Simulation summary

monoclinic Ca2ZnO3 (Cc, no. 9) | hybrid DFT (HSE06) | calculated Eg (direct) 4.287 eV
tetragonal Li3PSe4 (I-42m, no. 121) | DFT (r2SCAN) (remark: without LO-TO splitting) | highest optical phonon frequency at Γ 433 cm⁻¹
1T-HfSe2, -1.2% (0001) biaxial strain | r²SCAN+D3(BJ) | E_strain 3.440 meV/atom | mean in-plane normal stress in the tension-positive convention -1.855 GPa
tetragonal LaTiO (P4/nmm, no. 129) | DFT (LDA) | density of states within about 0.2 eV of the Fermi energy 1.444 states/eV per atom | maximum spin magnetic moment on a single atom 0.000 Bohr magnetons